{"formula": "WTaTe4", "sg": "P-6m2", "case": "Bi at the Ta position, substituted fraction x = 1/4", "xc": "rev-vdW-DF2", "density of states within about 0.4 eV of the Fermi energy [states/eV per atom]": 0.367}
{"formula": "WGeSi", "sg": "I4mm", "case": "(100) surface plane, d_slab = 4.9 Å", "xc": "SevenNet-0 (machine-learned potential)", "γ_surf [J/m²]": 1.45}
{"formula": "SnGe3", "sg": "R3m", "case": "In at the Sn position, dopant: In, 14.3%", "xc": "r²SCAN", "a [angstrom]": 4.164, "c lattice constant [angstrom]": 20.62, "average distance from the dopant site to its 4 nearest neighbors [angstrom]": 2.593, "volume change per atom [%]": -0.149}
{"formula": "Sc2O3", "sg": "R3m", "xc": "PBE", "remark": "doubtful: it includes the strain energy of another functional's geometry", "enthalpy of formation [eV per atom]": -3.41, "experimental value": "Sc2O3 (Mn2O3 type, Ia-3): formation enthalpy = -1908.6 kJ/mol, or -3.9563 eV/atom (298 K)"}
{"formula": "TiGaCl6", "sg": "R3", "case": "sheet, 1L", "xc": "LDA", "magnetic moment [μB/atom]": 0.12}
{"formula": "GeSc2Te4", "case": "Sb at the Ge position in a sheet, substituted fraction x = 1/4", "xc": "PBEsol", "a [angstrom]": 4.121, "thickness between the outermost atoms [angstrom]": 10.39, "average distance from the dopant site to its 6 nearest neighbors [angstrom]": 3.042, "relative change in area per atom [%]": 0.598}
{"formula": "InGa2P3", "sg": "Cmc2_1", "case": "(110) surface plane, d_slab = 3.9 Å", "xc": "PET-MAD-S 1.6 (machine-learned potential)", "γ_surf [J/m²]": 0.59}
{"formula": "PtNi2", "case": "(110) film, about 8 Å thick ({100} on the underlying cubic axes), with Pd for the outermost Pt", "xc": "PBEsol", "electron work function [eV]": 5.04}
{"formula": "SnPb2SeTe2", "sg": "P-3m1", "case": "(11-20) surface plane, d_slab = 8.9 Å", "xc": "PBEsol", "calculated minimum vertical band gap [eV]": 0.717}
{"formula": "vacancy-ordered double perovskite Rb2SnCl6", "case": "neutral Cl antisite on the Sn site, 36-atom supercell, elemental reference states", "xc": "PBE+D3(BJ)", "remark": "doubtful: it includes the strain energy of another functional's geometry", "energy of formation [eV]": 6.77}
{"formula": "Cd2SSe", "sg": "P4/mmm", "case": "(110) surface, 13.8 Å film", "xc": "r²SCAN+rVV10", "calculated minimum vertical band gap [eV]": 0.995}
{"formula": "In2GaAlO6", "sg": "R-3", "case": "(11-20) surface, 7.9 Å film", "xc": "HSE06@PBE", "calculated band gap Eg [eV]": 2.94}
{"formula": "WMoSeTe3", "sg": "P3m1", "case": "neutral Cu interstitial, 24-atom supercell, elemental reference states", "xc": "PET-OMat-S (machine-learned potential)", "remark": "doubtful: it includes the strain energy of another functional's geometry", "energy of formation [eV]": 1.55}
{"formula": "MoSTe", "sg": "P-3m1", "case": "sheet, 2L", "xc": "HSE06@PBE", "calculated minimum vertical band gap [eV]": 1.940}
{"formula": "In3Ga2P4As", "sg": "Cm", "case": "neutral As antisite on the P site (site 3 of 4), 30-atom supercell, elemental reference states", "xc": "PBE+D3(BJ)", "remark": "doubtful: it includes the strain energy of another functional's geometry", "energy of formation [eV]": 0.20}
{"formula": "AgCu", "sg": "P3m1", "xc": "LDA", "density of states within about 0.2 eV of the Fermi energy [states/eV per atom]": 0.283, "average band velocity magnitude at EF [10⁵ m/s]": 11.38}